{"formula": "GaAlIn₂Se₆", "sg": "R3m", "case": "uniaxial [11-20] strain of +0.75%", "xc": "r2SCAN+D3(BJ)", "mean atomic volume [A^3/atom]": 25.5}
{"formula": "AlW₄Ta₅", "sg": "P4/mmm", "xc": "LDA", "mean atomic volume [A^3/atom]": 16.1}
{"formula": "SiCl₂F₃I", "sg": "Cmce", "case": "pressurized to 0.5 GPa", "xc": "r2SCAN+D3(BJ)", "mean atomic volume [A^3/atom]": 21.7}
{"formula": "IrSrBaO₄", "sg": "Cmmm", "xc": "SevenNet-l3i5 (machine-learned potential)", "mean atomic volume [A^3/atom]": 15.1}
{"formula": "CuPd₂CaSrGe₃", "sg": "P1", "case": "uniaxial [001] strain of -1%", "xc": "MACE-MPA-0 (machine-learned potential)", "mean atomic volume [A^3/atom]": 20.7}
{"formula": "PtCdBa", "sg": "P4/nmm", "case": "biaxially strained by -1.2% in the (001) plane", "xc": "PBEsol", "mean atomic volume [A^3/atom]": 26.1}
{"formula": "chalcopyrite zinc silicon phosphide", "sg": "I-42d", "case": "biaxially strained by -1.6% in the (110) plane", "xc": "N12", "mean atomic volume [A^3/atom]": 18.0}
{"formula": "In₂Sr₃O₅Te", "sg": "P4/mmm", "xc": "PBEsol", "mean atomic volume [A^3/atom]": 17.9}
{"formula": "MoW₂Si₂", "sg": "P4/mbm", "xc": "BEEF-vdW", "mean atomic volume [A^3/atom]": 14.5}
{"formula": "SnZrHfSe₆", "sg": "R-3", "case": "R-3 atomic arrangement with 0% mixed pairs", "xc": "rev-vdW-DF2", "mean atomic volume [A^3/atom]": 25.7}
{"formula": "NbIrGa5", "sg": "P4/mmm", "case": "at 15 GPa", "xc": "PET-OMat-S (machine-learned potential)", "mean atomic volume [A^3/atom]": 15.3}
{"formula": "KAlSe2", "sg": "I-42d", "xc": "PBEsol", "mean atomic volume [A^3/atom]": 28.0}